orthorhombic ScSi (111) deposited on monoclinic ScAl₃N₄ (010) [wurtzite (11-20)] by r2SCAN+rVV10 (remark: this method failed a lab check: work of separation) → work of separation (WoS) 1.77 J m-2
hexagonal Ta₂AlC (0001) deposited on triclinic In₄Sn₃O₁₂ (001) by r2SCAN+rVV10 (remark: this method failed a lab check: work of separation) → work of separation (WoS) 3.71 J m-2
monoclinic Ni₃Sn₄ (001) deposited on rhombohedral CuAlO₂ (011̄2) by r2SCAN+rVV10 (remark: this method failed a lab check: work of separation) → work of separation (WoS) 0.89 J m-2
Im-3m Ta(110) on F-43m AlAs(110) by r2SCAN+rVV10 (remark: this method failed a lab check: work of separation) → work of separation (WoS) 2.64 J m-2
tetragonal TiAl₃ (112) deposited on cubic AlAs (110) by r2SCAN+rVV10 (remark: this method failed a lab check: work of separation) → work of separation (WoS) 1.40 J m-2
B1 NdTe (100) deposited on cubic SrO (100) by r2SCAN+rVV10 (remark: this method failed a lab check: work of separation) → work of separation (WoS) 0.60 J m-2
tetragonal AlInP₂ (100) [zincblende (110)] deposited on cubic Ge (110) by r2SCAN+rVV10 → interfacial separation energy per unit area 2.25 J m-2, minimum distance across the interface 2.36 Å, interface dipole -0.16 eV
cubic AlAs (110) deposited on tetragonal ZnSnP₂ (110) by r2SCAN+rVV10 → interfacial separation energy per unit area 1.95 J m-2, minimum distance across the interface 2.35 Å, interface dipole -0.11 eV
B-ended VB₂ (0001) (aluminium diboride type)–Mg (0001) interface by r2SCAN+rVV10 → interfacial cleavage energy 3.08 J m-2, work of adhesion Wad (at most 2γ_metal) 1.33 J m-2, wetting angle θ 0 deg, equilibrium interfacial distance d0 1.77 Å
cubic CdS (110) deposited on orthorhombic ScAlN₂ (010) [wurtzite (10-10)] by r2SCAN+rVV10 → work of separation (WoS) 1.46 J m-2, minimum interfacial distance 2.16 Å, interface dipole 1.87 eV
R-3c Ti2O3(01-12) on I41/amd YSi2(103) by r2SCAN+rVV10 → work of separation (WoS) 1.14 J m-2, minimum interfacial distance 1.75 Å, contact potential difference Φ(Ti₂O₃) − Φ(YSi₂) -1.25 eV
F-43m CdSe(111)A on P63/mmc MoSe2(0001) by r2SCAN+rVV10 → work of separation (WoS) 0.33 J m-2, minimum interfacial distance 3.27 Å, interface dipole 0.22 eV
Pbca HfO2(010) on Ibam Ba2ZnBi2(010) by r2SCAN+rVV10 → work of separation (WoS) 1.13 J m-2, minimum interfacial distance 2.55 Å, interface dipole 1.05 eV
antifluorite Rh₂P (110) deposited on orthorhombic Ag₂SiO₃ (001) by r2SCAN+rVV10 (remark: this method failed a lab check: work of separation) → work of separation (WoS) 1.73 J m-2
P6/mmm HfB2(10-11) on I4mm BaSrTi2O6(100) [perovskite (110)] by r2SCAN+rVV10 (remark: this method failed a lab check: work of separation) → work of separation (WoS) 1.88 J m-2
Cu3Au-type HfIr₃ (110) deposited on rhombohedral Bi (0001) by r2SCAN+rVV10 → work of separation (WoS) 2.66 J m-2, minimum interfacial distance 2.66 Å, contact potential difference Φ(HfIr₃) − Φ(Bi) 0.56 eV
monoclinic CuAl (001) deposited on face-centered cubic Rh (100) by r2SCAN+rVV10 → work of separation (WoS) 4.58 J m-2, minimum interfacial distance 2.38 Å, contact potential difference Φ(CuAl) − Φ(Rh) -1.22 eV
P42/mnm SnO2(101) on Pna21 BeSiN2(100) by r2SCAN+rVV10 → work of separation (WoS) 3.31 J m-2, minimum interfacial distance 1.60 Å, interface dipole 0.55 eV
body-centered cubic Li (111) deposited on rhombohedral YOF (0001) by r2SCAN+rVV10 (remark: this method failed a lab check: work of separation) → work of separation (WoS) 0.47 J m-2
hexagonal VB₂ (101̄1) deposited on tetragonal ZrH₂ (101) by r2SCAN+rVV10 → work of separation (WoS) 3.02 J m-2, minimum interfacial distance 1.85 Å, contact potential difference Φ(VB₂) − Φ(ZrH₂) 0.92 eV
cubic PrN (100) deposited on scheelite-type CaZnF₄ (001) by r2SCAN+rVV10 → work of separation (WoS) 1.31 J m-2, minimum interfacial distance 2.07 Å, interface dipole -1.61 eV
full-Heusler Co₂MnAl (110) deposited on half-Heusler LiAlSi (110) by r2SCAN+rVV10 (remark: this method failed a lab check: work of separation) → work of separation (WoS) 3.02 J m-2
hexagonal NbSi₂ (0001) deposited on cubic FeNi₃ (111) by r2SCAN+rVV10 → work of separation (WoS) 4.63 J m-2, minimum interfacial distance 2.30 Å, contact potential difference Φ(NbSi₂) − Φ(FeNi₃) -0.96 eV
SrHfO₃ (001) (orthorhombic perovskite type)–Cr (110) interface by r2SCAN+rVV10 (remark: this method failed a lab check: a work of adhesion's change between two substrates) → interfacial cleavage energy 2.01 J m-2, work of adhesion Wad (at most 2γ_metal) 2.01 J m-2, wetting angle θ 111 deg
Ti(0001) on Al-ended Ti2AlN(0001) (211 MAX structure) by r2SCAN+rVV10 (remark: this method failed its lab check) → interfacial cleavage energy 4.05 J m-2, work of adhesion Wad (at most 2γ_metal) 4.05 J m-2, wetting angle θ 47 deg
wurtzite-stannite Cu₂HgSiSe₄ (010) deposited on trigonal Se (101̄0) by r2SCAN+rVV10 → work of separation (WoS) 0.24 J m-2, minimum interfacial distance 2.43 Å, interface dipole 0.11 eV
Sr(111) on VB(111) (CrB structure) by r2SCAN+rVV10 → interfacial cleavage energy 2.12 J m-2, work of adhesion Wad (at most 2γ_metal) 0.86 J m-2, wetting angle θ 0 deg, equilibrium interfacial distance d0 2.30 Å
trigonal HfTe₂ (0001) deposited on yellow TlI (010) by r2SCAN+rVV10 (remark: this method failed a lab check: work of separation) → work of separation (WoS) 0.30 J m-2
R3m BaTiO3(11-20) on Pnma SnS(100) by r2SCAN+rVV10 → work of separation (WoS) 0.49 J m-2, minimum interfacial distance 2.37 Å, interface dipole -0.55 eV
P6/mmm BaAg5(0001) on P42/mnm TaO2(100) by r2SCAN+rVV10 → work of separation (WoS) 1.13 J m-2, minimum interfacial distance 2.59 Å, contact potential difference Φ(BaAg₅) − Φ(TaO₂) -1.53 eV
V-ended V₂AlC (0001) (211 MAX type)–Pd (111) interface by r2SCAN+rVV10 (remark: this method failed its lab check) → interfacial cleavage energy 5.29 J m-2, work of adhesion Wad (at most 2γ_metal) 3.78 J m-2, wetting angle θ 0 deg
cubic LaRh₂ (100) deposited on tetragonal Ba₂OTe (001) by r2SCAN+rVV10 (remark: this method failed a lab check: work of separation) → work of separation (WoS) 1.06 J m-2